When unstrained VPt3 (phase not stated) is measured, the ordered moment is 1 μB (for V, 1.7 K, atomically ordered).
Task: estimate the PBEsol result for VPt$_3$ in #221 (uniaxially strained by -3% along [001]).
Answer: D(E) averaged from about 0.2 eV below to about 0.2 eV above E$_F$ 1.060 states/eV per atom, avg. Fermi velocity v$_F$ 2.531 10⁵ m/s, spin polarization near the Fermi level 73.76 %, largest local magnetic moment (spin contribution) 1.411 Bohr magnetons, E$_{strain}$ 10.44 meV per atom and applied uniaxial stress (σ > 0 for tension) -7.459 GPa

Q: What does HLE17 give for TiCoSi in #189 (remark: doubtful: the average over energy may be far from the value at the Fermi level itself, and can even change the other way)?
A: The D(E) averaged from about 0.2 eV below to about 0.2 eV above E$_F$ is 0.781 states/eV per atom.